When ZnMg₃ (P6̄m2, #187) is calculated with BEEF-vdW, the volume per atom is 21.0 Å³/atom.

When Pb₃SnS₄ (P4/mmm, #123) is calculated with HSE06, the volume per atom is 26.1 Å³/atom.

We ran r²SCAN on Sc₂HfIr₃ (P2/m, #10) and found that its length of lattice vector a is 4.436 Å, its b-axis lattice constant is 3.442 Å, its c-axis length is 6.999 Å, its theoretical density is 13.84 g/cm³, its average nearest-neighbour interatomic distance is 2.793 Å and its mean Hf–neighbor distance (14 nearest neighbors) is 2.989 Å.

We ran r²SCAN on Sr2AlNbO6 (Fm-3m) (-1% biaxial strain in the (110) plane) and found that its E(ε) − E(0) is 2.942 meV per atom and its average in-plane normal stress (+ tensile, − compressive) is -4.060 GPa.